Computed values

| Crystal | System | Method | Remark | XPS chemical shift of Si 2p3/2 vs. Si bonded to 4 F in SiF4(g) [eV] |
|---|---|---|---|---|
| pristine (-111) facet of m-HfO2 | Si atom (bonded to 4 F, and to O of the surface) of intact adsorbed SiF4, adsorbed at a surface density of 0.76 × 10¹⁴ per cm² | HSE06 ΔSCF on r²SCAN+rVV10 geometries | not checked against measurements; at best metastable, as a reacted form is lower | -2.97 |